DFT results

| crystal | symmetry | system | theory | result |
|---|---|---|---|---|
| GeSi5N8 | Pm | -1.6% biaxial strain in the (001) plane | GFN1-xTB (tight binding) | energy relative to the unstrained cell 5.984 meV/atom; mean in-plane stress, positive in tension -5.272 GPa |
| Al3N8Ta3 | Pm | - | MACE-MPA-0 (machine-learned potential) | volume 13.3 Å³/atom |
| Ge2BiGaS5 | P3m1 | - | LDA | volume 19.8 Å³/atom |
| tetragonal perovskite LaLiO6Ti2 | - | - | PBE | energy of formation -3.03 eV/atom |